DFT results

With DFT-r2SCAN, we obtain for rhombohedral Ba2AsBr (R-3m) a lattice thermal conductivity in its best direction at 300 K by the Boltzmann equation in r2SCAN of 2.32 W/(m K) and a rise in the lattice thermal conductivity in r2SCAN at 300 K with one isotope of each element of 0.43 %. Calculations on orthorhombic La3GaSe6 (Cmc21) with r2SCAN+rVV10 yield a lattice thermal conductivity in its best direction at 300 K by the Boltzmann equation in r2SCAN of 2.35 W/(m K). Calculations on orthorhombic Na3AlAs2 (Ibam) with DFT-r2SCAN yield a lattice thermal conductivity in its best direction at 300 K by the Boltzmann equation in r2SCAN of 1.65 W/(m K). Calculations on orthorhombic Na2AuP (Cmcm) with DFT-r2SCAN yield a lattice thermal conductivity in its best direction at 300 K by the Boltzmann equation in r2SCAN of 1.41 W/(m K). With DFT-r2SCAN, we obtain for orthorhombic AgMgGaTe3 (C2221) (temperature: 300, grain: 20) a lattice thermal conductivity in its best direction at 300 K by the Boltzmann equation in r2SCAN of 2.18 W/(m K), a mean lattice thermal conductivity with one isotope of each element at 300 K by the Boltzmann equation in r2SCAN of 1.92 W/(m K), a share of the heat-carrying phonons' scattering that is by four-phonon collisions at 300 K by the Boltzmann equation in r2SCAN of 19.7 %, a free path beyond which half of the heat is carried at 300 K by the Boltzmann equation in r2SCAN of 94.9 nm, a lattice thermal conductivity along a at 300 K by the Boltzmann equation in r2SCAN of 1.62 W/(m K) and a lattice thermal conductivity along b at 300 K by the Boltzmann equation in r2SCAN of 1.90 W/(m K). Calculations on orthorhombic Ba5In2Sb6 (Pbam) with r2SCAN+rVV10 yield a lattice thermal conductivity in its best direction at 300 K by the Boltzmann equation in r2SCAN of 1.60 W/(m K). Calculations on ThTiO4 (I41/amd) with DFT-r2SCAN yield a lattice thermal conductivity in its best direction at 300 K by the Boltzmann equation in r2SCAN of 10.27 W/(m K). Calculations on rhombohedral RbScO2 (R-3m) with DFT-r2SCAN yield a lattice thermal conductivity in its best direction at 300 K by the Boltzmann equation in r2SCAN of 9.80 W/(m K). Calculations on cubic ordered Ge0.125Si0.875 (P-43m) with r2SCAN+rVV10 yield a lattice thermal conductivity in its best direction at 300 K by the Boltzmann equation in r2SCAN of 67.48 W/(m K). With DFT-r2SCAN, we obtain for rhombohedral Mg3TeO6 (R-3) a lattice thermal conductivity in its best direction at 300 K by the Boltzmann equation in r2SCAN of 8.34 W/(m K). Calculations on tetragonal AgGa2AsSe2 (I-4m2) with r2SCAN+rVV10 yield a lattice thermal conductivity in its best direction at 300 K by the Boltzmann equation in r2SCAN of 2.23 W/(m K). With DFT-r2SCAN, we obtain for monoclinic Cd3Se2S (Cc) a lattice thermal conductivity in its best direction at 300 K by the Boltzmann equation in r2SCAN of 7.15 W/(m K) and a rise in the lattice thermal conductivity in r2SCAN at 300 K with one isotope of each element of 1.6 %. With r2SCAN+rVV10, we obtain for B3 MgSe a lattice thermal conductivity in its best direction at 300 K by the Boltzmann equation in r2SCAN of 25.40 W/(m K). Calculations on rhombohedral TlLaS2 (R-3m) with r2SCAN+rVV10 yield a lattice thermal conductivity in its best direction at 300 K by the Boltzmann equation in r2SCAN of 2.05 W/(m K). Calculations on monoclinic SrBi2O4 (C2/m) with r2SCAN+rVV10 yield a lattice thermal conductivity in its best direction at 300 K by the Boltzmann equation in r2SCAN of 4.94 W/(m K). With DFT-r2SCAN, we obtain for monoclinic Sc2GeO5 (P21/c) a lattice thermal conductivity in its best direction at 300 K by the Boltzmann equation in r2SCAN of 2.22 W/(m K).